DFT results

crystal  space group  experimental value  functional  remark  formation energy [eV/atom]
BaZnGaSi₂  I4̄m2  -  DFT-HSE06  doubtful: it includes the strain energy of another functional's geometry  -0.29
ScAu2Zn  P4/mmm  -  DFT (LDA)  doubtful: it includes the strain energy of another functional's geometry  -0.59
CsLiCdO₂  P3m1  -  DFT-r2SCAN  -  -1.38
Ga₂Al₂BAs₅  R3m  -  optB88-vdW  doubtful: it includes the strain energy of another functional's geometry  -0.27
ZrRu₆Si₄  P6̄m2  -  DFT-HSE06  -  -0.71
CuGePTe  R3m  -  DFT-HSE06  -  -0.04
CdF2  Pnma  CdF2 (Fm-3m): formation enthalpy -700.4 kJ/mol (298 K, fluorine bomb calorimetry)  r²SCAN+SOC  -  -2.46
AlGeTe  R3̄m  -  DFT (LDA)  -  -0.25
NbRuO₄  Cmmm  -  DFT-HSE06  doubtful: the cells may be in different spin or electronic states, so their differences needn't come from the stated change  -1.87
MgAl₂Se₄  P4̄2m  -  PET-MAD-S 1.6+D3(BJ) (machine-learned potential)  -  -1.14
NbCoPtSi₂  I4̄m2  -  DFT (LDA)  doubtful: it includes the strain energy of another functional's geometry  -0.57
GeSi₃C₃Sn  Pmm2  -  r²SCAN+rVV10  -  0.11
Mg₂YSi₂  I4/mmm  -  vdW-DF2  doubtful: it includes the strain energy of another functional's geometry  -0.26
LiCdAlS3  Cm  -  DFT-r2SCAN  -  -1.25
CsMgN₃O₆  R3  -  SevenNet-0 (machine-learned potential)  -  -0.93
ScCuGa2  R-3m  -  MS2  doubtful: it includes the strain energy of another functional's geometry  -0.43